We ran HSE06 hybrid DFT on the Be(Ga)–v(Ga) center in hexagonal GaN (charge -2, spin 1, about C1 symmetry, nucleus: Ga with 4 N at 1.93 to 1.97 Å, 1.93 Å from the atom with the most spin) and found that its quadrupole coupling eQVzz/h of ⁶⁹Ga is -11.9 MHz, its field-gradient asymmetry η is 0.47, its net spin on the atom (in its Voronoi cell) is -0.001 electrons, its net s spin on the atom (in its PAW sphere) is -0.006 electrons, its net p spin on the atom (in its PAW sphere) is -0.011 electrons and its net d spin on the atom (in its PAW sphere) is 0.011 electrons.